- clean Si(100)-p(2×2) buckled-dimer surface after addition of 0.8 HBr per nm², recoil ejection of H from the surface, 1.18 nm² slab at 0 K, H launched along the outward normal from 0.63 Å below the top atom, 1 bond to substrate Si: r²SCAN bond length d_H–Si to the substrate before the impulse 1.49 Å, pre-kick Bader charge of the kicked H -0.60 e